## Os$_2$RaO$_6$ [P$\bar{3}$1m]
HSE06 results
computed minimum vertical gap between the valence and conduction bands: 2.31 eV

## Lu3Sc2Al3O12 [Ia-3d]
HSE06 results
computed minimum vertical gap between the valence and conduction bands: 6.37 eV

## NaCrF6 [R-3]
r2SCAN+U results
computed minimum vertical gap between the valence and conduction bands: 0.87 eV

## Mn$_3$Ni$_2$MgO$_8$ [Imm2]
r2SCAN+U results
computed minimum vertical gap between the valence and conduction bands: 0.98 eV

## GeS$_2$ [I4$_1$]
HSE06 results
computed minimum vertical gap between the valence and conduction bands: 3.87 eV
density: 1.25 g cm⁻³
experimental value: GeS2 (orthorhombic, Fdd2): density 2.94 g/cm³ (287 K)

## Hg$_9$As$_4$O$_{16}$ [R3c]
HSE06 results
computed minimum vertical gap between the valence and conduction bands: 3.06 eV

## GeRuO$_4$ [P2$_1$/c]
HSE06 results
computed minimum vertical gap between the valence and conduction bands: 2.45 eV

## WMgNa$_4$O$_6$ [P$\bar{1}$]
HSE06 results
computed minimum vertical gap between the valence and conduction bands: 5.01 eV
computed E$_{gap}$ with SO coupling: 4.87 eV

## SnSr$_3$O$_4$ [R3m]
r2SCAN results
computed minimum vertical gap between the valence and conduction bands: 2.71 eV

## Co$_6$Bi$_5$CsO$_{17}$ [C2]
HSE06 results
computed minimum vertical gap between the valence and conduction bands: 1.19 eV

## Ga$_2$KSbSe$_2$ [P$\bar{4}$m2]
HSE06 results
computed minimum vertical gap between the valence and conduction bands: 0.84 eV

## NiV2Cl6 [R-3]
r2SCAN+U results
computed minimum vertical gap between the valence and conduction bands: 1.40 eV

## SiTeSe [P21/c]
r2SCAN+rVV10 results
computed minimum vertical gap between the valence and conduction bands: 1.96 eV

## ordered Cs$_{0.6}$Li$_{0.4}$I [Pnma]
HSE06 results
computed minimum vertical gap between the valence and conduction bands: 4.70 eV
computed E$_{gap}$ with SO coupling: 4.44 eV

## V$_2$SnO$_5$ [C2/c]
r2SCAN+U+rVV10 results
computed minimum vertical gap between the valence and conduction bands: 1.25 eV

## TiFe$_3$O$_6$ [C2/m]
r2SCAN+U results
computed minimum vertical gap between the valence and conduction bands: 1.40 eV